1. amorphous Nb20.4Si9.6O70.1: DFT-r2SCAN (remark: a learned potential made the glass) low-frequency dielectric constant 13.7
2. amorphous ITO (In:Sn = 54:46): r²SCAN with HSE06's shift (remark: a learned potential made the glass) refractive index at 633 nm 2.112
3. amorphous germanium-silicon-tellurium (23 at.% Ge, 37 at.% Si and 40 at.% Te): r²SCAN+rVV10 (remark: a learned potential made the glass) material density 4.437 g cm⁻³, elastic modulus (E) 37.2 GPa, average coordination number 3.20, average bond length d_avg 2.514 Å, formation energy 0.0936 eV/atom
4. amorphous arsenic-tellurium-selenium (5 at.% As, 22 at.% Te and 73 at.% Se): r²SCAN+rVV10 (remark: a learned potential made the glass) material density 4.657 g cm⁻³, elastic modulus (E) 13.4 GPa, average coordination number 2.14, average bond length d_avg 2.491 Å
5. amorphous Si36.5B5.9O8.6N48.9: r²SCAN with HSE06's shift (remark: a learned potential made the glass) computed band gap energy by the Tauc method 4.37 eV, refractive index at 633 nm 1.965
6. amorphous antimony-phosphorus-tellurium-sulfur (9 at.% Sb, 6 at.% P, 80 at.% Te and 5 at.% S): r²SCAN with HSE06's shift (remark: a learned potential made the glass) refractive index at 1550 nm 4.936
7. amorphous Si:H (33 at.% H, 2.074 g/cm3): r²SCAN+rVV10 (remark: a learned potential made the glass) elastic modulus (E) 76.6 GPa, average coordination number 4.01, average bond length d_avg 2.329 Å, formation energy 0.207 eV/atom, pressure (p) 3.2 GPa
8. amorphous Hf15.6Y12.4Ti7.4O64.6: DFT-r2SCAN (remark: a learned potential made the glass) low-frequency dielectric constant 20.1
9. amorphous IGTO (Sn:Ga:In = 50:30:20): r²SCAN with HSE06's shift (remark: a learned potential made the glass) refractive index at 633 nm 2.045
10. amorphous Ta74Hf26 oxide: r²SCAN with HSE06's shift (remark: a learned potential made the glass) computed band gap energy by the Tauc method 4.65 eV, refractive index at 633 nm 2.113
11. amorphous HZO (Hf:Zr = 92:8): r²SCAN with HSE06's shift (remark: a learned potential made the glass) computed band gap energy by the Tauc method 5.38 eV, refractive index at 633 nm 2.109
12. amorphous Ta20.4Al8.5Zr2.5O68.7: r²SCAN+rVV10 (remark: a learned potential made the glass) material density 6.388 g cm⁻³, elastic modulus (E) 95.2 GPa, mean cation coordination number 5.30, average bond length d_avg 1.936 Å, formation energy -3.10 eV/atom
13. amorphous Ta23.6Ba8.7O67.7: DFT-r2SCAN (remark: a learned potential made the glass) low-frequency dielectric constant 16.6
14. amorphous Zr27.7Ti3Ta2.3O67.1: DFT-r2SCAN (remark: a learned potential made the glass) low-frequency dielectric constant 23.6
15. amorphous Si31Ba3.4O65.5: r²SCAN+rVV10 (remark: a learned potential made the glass) material density 2.676 g cm⁻³, elastic modulus (E) 59.5 GPa, mean cation coordination number 4.28, average bond length d_avg 1.813 Å, formation energy -3.01 eV/atom
16. amorphous In60Ga40 oxide: DFT-r2SCAN (remark: a learned potential made the glass) low-frequency dielectric constant 16.4
17. amorphous In47Zn27W16Ga10 oxide: r²SCAN with HSE06's shift (remark: a learned potential made the glass) computed band gap energy by the Tauc method 3.19 eV, refractive index at 633 nm 2.067
18. amorphous Sn13In11.8Zn10.3Ga4.3O60.6: r²SCAN+rVV10 (remark: a learned potential made the glass) material density 6.396 g cm⁻³, elastic modulus (E) 118 GPa, mean cation coordination number 5.29, average bond length d_avg 2.067 Å, formation energy -1.76 eV/atom
19. amorphous iron-cobalt-hafnium (52 at.% Fe, 30 at.% Co and 18 at.% Hf): DFT-r2SCAN (remark: a learned potential made the glass) material density 9.896 g cm⁻³, average coordination number 12.6, average bond length d_avg 2.665 Å, formation energy -0.0187 eV/atom
20. amorphous Hf17.9Y9Al6.1Si2.9O64.2: r²SCAN+rVV10 (remark: a learned potential made the glass) material density 6.956 g cm⁻³, elastic modulus (E) 134 GPa, mean cation coordination number 5.89, average bond length d_avg 2.097 Å, formation energy -3.63 eV/atom
21. amorphous germanium-tellurium-sulfur (17 at.% Ge, 26 at.% Te and 57 at.% S): r²SCAN with HSE06's shift (remark: a learned potential made the glass) refractive index at 1550 nm 2.661
22. amorphous Nb20.9Ge5.1Ti3.9O70.1: DFT-r2SCAN (remark: a learned potential made the glass) low-frequency dielectric constant 20.8
23. amorphous Zn40In39Al21 oxide: r²SCAN+rVV10 (remark: a learned potential made the glass) material density 5.659 g cm⁻³, elastic modulus (E) 102 GPa, mean cation coordination number 4.75, average bond length d_avg 2.029 Å, formation energy -2.00 eV/atom
24. amorphous In12.7Ga10.8Sn10.1Si3.7O62.8: r²SCAN with HSE06's shift (remark: a learned potential made the glass) refractive index at 633 nm 1.983
25. amorphous Si55Ba40Mg5 oxynitride with 42% N: DFT-r2SCAN (remark: a learned potential made the glass) low-frequency dielectric constant 12.1
26. amorphous Si22.4Al13.1O64.5: DFT-r2SCAN (remark: a learned potential made the glass) low-frequency dielectric constant 4.78
27. amorphous Si77B23 oxynitride with 55% N: DFT-r2SCAN (remark: a learned potential made the glass) low-frequency dielectric constant 6.01
28. amorphous germanium-silicon-tellurium (17 at.% Ge, 41 at.% Si and 42 at.% Te): r²SCAN with HSE06's shift (remark: a learned potential made the glass; this method failed a lab check: Tauc gap, between like materials) computed band gap energy by the Tauc method 0.847 eV
29. amorphous Si0.621N0.379:H (5 at.% H, 2.569 g/cm3): r²SCAN+rVV10 (remark: a learned potential made the glass) elastic modulus (E) 160 GPa, average coordination number 3.65, average bond length d_avg 1.988 Å, formation energy -0.510 eV/atom, pressure (p) -2.2 GPa
30. amorphous La19.8Hf16.8O63.4: r²SCAN with HSE06's shift (remark: a learned potential made the glass) computed band gap energy by the Tauc method 5.38 eV, refractive index at 633 nm 2.036
31. amorphous germanium-tellurium (13 at.% Ge and 87 at.% Te): DFT-r2SCAN (remark: a learned potential made the glass) low-frequency dielectric constant 31.6
32. amorphous Ge31Ga11Se50S8: DFT-r2SCAN (remark: a learned potential made the glass) low-frequency dielectric constant 14.1